Computed values

According to DFT (PBEsol), ScZnPO in P4/nmm, no. 129 has a ΔE$_{f}$ of -1.74 eV per atom.

According to N12, Ba$_{4}$BiCl$_{5}$ in Immm, no. 71 (remark: doubtful: it includes the strain energy of another functional's geometry) has a ΔE$_{f}$ of -2.04 eV per atom.

At the PET-OMAD-S (machine-learned potential) level, GaAl3As2Sb2 in Cm shows a ΔE$_{f}$ of -0.24 eV per atom.

According to SevenNet-0 (machine-learned potential), MnP-type iridium monosilicide has a ΔE$_{f}$ of -0.72 eV per atom. When it is measured, the formation enthalpy is -134 kJ/mol (298 K).

At the DFT (PBEsol) level, ScCoIr$_{2}$B$_{2}$ in Cccm, no. 66 shows a ΔE$_{f}$ of -0.62 eV per atom.

According to rVV10, Ti$_{3}$Te$_{2}$ in I4/mmm, no. 139 has a ΔE$_{f}$ of -0.48 eV per atom.

According to PET-MAD-S 1.6 (machine-learned potential), Al2AsBi in I-42d has a ΔE$_{f}$ of -0.27 eV per atom.

According to DFT (PBEsol), Cu2InBS4 in I-4 has a ΔE$_{f}$ of -0.44 eV per atom.

At the HSE06 hybrid DFT level, Cs$_{2}$KAu$_{3}$Br$_{6}$ in C2/m, no. 12 shows a ΔE$_{f}$ of -1.13 eV per atom.

According to DFT (PBEsol), CsPdO6I in P312 has a ΔE$_{f}$ of -0.78 eV per atom.

According to DFT-LDA, ScYPtGa in Amm2, no. 38 has a ΔE$_{f}$ of -0.96 eV per atom.

According to r2SCAN+rVV10+SOC, TaRh2Al in P4/mmm has a ΔE$_{f}$ of -0.85 eV per atom.

According to HSE06 hybrid DFT, NaCuAl$_{2}$Se$_{4}$ in I$\bar{4}$, no. 82 has a ΔE$_{f}$ of -0.96 eV per atom.

According to r2SCAN+rVV10, TiCu$_{2}$Sn in P4/mmm, no. 123 has a ΔE$_{f}$ of -0.14 eV per atom.

At the WC level, K$_{2}$AlTlTe$_{4}$ in I$\bar{4}$2m, no. 121 shows a ΔE$_{f}$ of -0.63 eV per atom.

At the HSE06 hybrid DFT level, PdWP$_{2}$ in P6$_{3}$/mmc, no. 194 shows a ΔE$_{f}$ of -0.47 eV per atom.